{"formula": "Ho2MgNi2", "sg": "P4/mbm, No. 127", "case": "element: Mg", "xc": "r²SCAN, with a core hole", "mean EB(Mg 2p3/2) with the core hole included [eV]": 48.61, "maximum Mg 2p3/2 BE difference between sites [eV]": 0.00}